We ran r2SCAN+rVV10 on W(CO)6 adsorbed on fluorinated anatase TiO2(101), with 5.2 terminal F and 5.2 bridging F per nm² (associative (non-dissociative) adsorption at 0.86 nm⁻²) (remark: the gap nearly closes, so it's sensitive to the cell and method) and found that its shortest nonbonded distance from adsorbate O to surface Ti is 3.67 Å.
When C on Ge's site next to S on Ge's site in diamond-cubic Ge in Fd-3m (net spin 1 μB at charge +1 and 0 μB at charge 0) is calculated with HISS (remark: this method missed its lab check), the transition level above valence band (+1/0) is 0.50 eV and the transition level below conduction band (+1/0) is 0.57 eV.
We ran r2SCAN meta-GGA on He migration by the interstitial mechanism in zinc-blende InP in F-43m (path: the lowest for long-range travel, charge 0) and found that its migration barrier is 0.55 eV.
When Co_Al in aluminium nitride (AlN) (charge 0, spin 2, about Cs symmetry, nucleus: N with 3 Al at 1.88 Å and 1 Co at 1.96 Å, 1.96 Å from the atom with the most spin) is calculated with r2SCAN on HSE06 geometries, the quadrupole coupling eQVzz/h of ¹⁴N is 0.80 MHz and the net spin on the atom (in its Voronoi cell) is 0.207 electrons.
We ran DD-PBE0 on HSE06 geometries on C on O's site next to Si on Zr's site in monoclinic ZrO2 in P21/c (charge -1, spin 1/2, on the O site with 4 Zr at a mean 2.21 Å, about C1 symmetry, nucleus: Zr with 6 O at 2.04 to 2.30 Å and 1 C at 2.38 Å, 2.38 Å from the atom with the most spin) (remark: this charge is never the stable one; the isotropic part lacks core polarization) and found that its axial ⁹¹Zr hyperfine coupling b (A∥ = a + 2b) is -11.0 MHz.
We ran r2SCAN-D4/SMD//B3LYP-D4 on low-k OSG hydrolysis in water with H3PO4 assisting (cluster Si(CH3)2(OH)-OH, Si-O bond broken) (microsolvated by 3 additional H2O, c(etchant) = 1 mol/L, direct path without an adduct) (remark: this method missed its lab check) and found that its Gibbs energy barrier at 25 °C (largest rise from the reactants or any minimum reached first) is 83.6 kJ/mol and its log10 of the Eyring rate per bond in s⁻¹ (25 °C, 1 mol/L of etchant) is -1.9.
We ran r2SCAN+rVV10 with HSE06 band edges + a hydrogenic model with r2SCAN's band mass on Y_Cd in cadmium(II) telluride (CdTe) (remark: spin-orbit coupling matters here, and is left out; this method missed its lab check) and found that its transition level above valence band (+1/0) is 1.56 eV and its transition level below conduction band (+1/0) is 0.01 eV.
When the aqueous oxidation of the Si-Si bond of SiF3-SiH2BH3⁻ (a cluster model of boron-doped silicon) by HO2⁻ (explicit solvation by 3 extra waters, 1 molar etchant, oxidation in more than one elementary step) is calculated with PBE0-D3(BJ)/SMD//B3LYP-D4 (remark: this method missed its lab check; no saddle was found, so a constrained structure stands in for it; continuum solvation is poor at so high a charge), the Gibbs energy of the first transition state relative to the separated reactants (Si-O forms, 25 °C) is 30.2 kJ/mol.
When amorphous SiOCN with 11% H and one added Ir atom (cell average, taking the minimum-energy configuration from each cell) is calculated with DD-PBE0 on r2SCAN geometries (remark: not checked against measurements; the glass is a bond-switching model; charge or spin leaves the guest in some cells), the transition level above valence band (+3/+2) is 0.76 eV.
We ran HSE06 hybrid DFT on Au_i in Al8As7Sb in F-43m, #216 (ordered alloy) (remark: a lower state may be missing; spin-orbit coupling matters here, and is left out; less sure for a partly filled d or f shell; this method missed its lab check) and found that its transition level above valence band (+1/-1) is 1.32 eV and its transition level below conduction band (+1/-1) is 0.35 eV.
We ran r2SCAN-D4//ωB97X-D3(BJ) on the gas-phase ion-pair formation e⁻ + MnCp(CO)2(NH3) → MnCp(CO)2⁻ + NH3⁺ + e⁻ (remark: not checked against measurements; the double hybrid and the other functionals disagree) and found that its thermochemical threshold energy at 0 K is 9.51 eV.
We ran G0W0@ωB97X-D3(BJ)//ωB97X-D3(BJ) on gaseous Al(nBu)Cl2 (name: butyldichloroaluminium) and found that its binding energy of occupied level 1 (counted from the highest, with levels of like energy grouped) is 10.5 eV.